[HSE06 on r²SCAN+rVV10 geometries] freestanding (010)-oriented Hf0.5Zr0.5O2 thin film 7 cation layers thick, cut from the ferroelectric orthorhombic Pca2_1 phase, polar axis c, Hf and Zr in alternate planes, bare (remark: not checked against measurements): surface formation energy (mean of both faces) = 1.84 J m⁻², energy above the bulk monoclinic (P21/c) polymorph = 501.8 meV per cation, absolute electrostatic potential energy difference between the vacuum regions on either side of the slab = 0.15 eV
[one-shot HSE06 on r²SCAN+rVV10 orbitals and geometries] a free-standing (010) film of 6 cation layers cut from non-polar orthorhombic (Pbcn) ZrO2, indexed on a 5.0 × 5.6 × 5.2 Å cell, with 2 H2O taken up on each face per 26 Å² cell (remark: the same calculation in r2SCAN+rVV10 missed its lab check; the Pbcn crystal isn't quite a minimum; it may have no barrier to the lower form; only metastable): surface formation energy (mean of both faces, relative to the crystal and free H2O at 0 K) = 0.01 J m⁻²
[one-shot HSE06 on r²SCAN+rVV10 orbitals and geometries] unsupported (100) nanosheet comprising 4 cationic layers of orthorhombic Pbcn-HfO2, indexed on a 4.9 × 5.7 × 5.2 Å cell, bare (remark: not checked against measurements; it may have no barrier to the lower form; only metastable): surface formation energy (mean of both faces) = 1.95 J m⁻², energy above the bulk monoclinic (P21/c) polymorph = 967.5 meV per cation